## stannite CZGeSe, Hf at the Cu position, on 1 of 8 sublattice sites
HSE06 hybrid DFT results
theoretical gap between filled and empty levels: 0.000 eV

## 2H-WS2 [P63/mmc], neutral W vacancy, 24-atom cell
r2SCAN meta-GGA results
theoretical gap between filled and empty levels: 0.016 eV

## MnLa2MgO6 [R-3], Cu at the Mg position, on 1 of 4 sublattice sites
HSE06 hybrid DFT results
theoretical gap between filled and empty levels: 2.243 eV
net spin moment of the cell: 13 μB
largest spin moment on one atom: 2.926 μB

## AlGa4Sb5 [Cm]
WC results
theoretical gap between filled and empty levels: 0.150 eV

## Bi2Sb2SeTe5 [Cm]
rev-vdW-DF2 results
theoretical gap between filled and empty levels: 0.171 eV

## Ba3Ga3Si2NbO14 [P321], H at the O position (site 1 of 3), 7.14% H substitution
r2SCAN+D3(BJ) results
theoretical gap between filled and empty levels: 0.000 eV

## Rb2NaCuF6 [Fm-3m]
DD-RSH-CAM results
theoretical gap between filled and empty levels: 8.886 eV
largest spin moment on one atom: 1.510 μB

## Al4Ga3As7 [Cm], neutral As-site vacancy (site 6 of 7), cell size N_atoms = 28
PBEsol+D3(BJ) results
theoretical gap between filled and empty levels: 0.000 eV

## kesterite Cu2ZnSnSe4 [I-4], Pt substituting for Sn, 1 in 5
DFT-LDA results
theoretical gap between filled and empty levels: 0.000 eV

## Cd6SSe3Te2 [Pm], Sb substituting for Te (site 1 of 2), 1 in 8
DFT (PBEsol) results
theoretical gap between filled and empty levels: 0.000 eV

## AlRuBa2O6 [R-3m], neutral O-site vacancy (site 2 of 2), cell size N_atoms = 40
DFT (PBEsol) results
remark: not the ground state; doubtful: the moment doesn't fit the electron count, so bands are partly filled on this k-mesh
theoretical gap between filled and empty levels: 0.000 eV

## Sn5Ge10Si [P3m1], neutral Li interstitial, 48-atom cell
optB88-vdW results
theoretical gap between filled and empty levels: 0.000 eV